Calculated properties

DFT-HSE06 predicts that monoclinic ordered SrInAs0.25P0.75 (space group Pm) (on the lattice of Ba4In4AsP3) has a theoretical Eg of 0.00 eV.